Simulation summary

Calculations on a sheet of HfTiSe4 with mTASK yield a computed band gap of 0.63 eV. Calculations on Se substituting for F in a sheet of UO2F2 (1 in 14) with PBEsol (remark: doubtful: the result may have an error that comes from the set-up or the analysis) yield an ionization energy of 7.85 eV.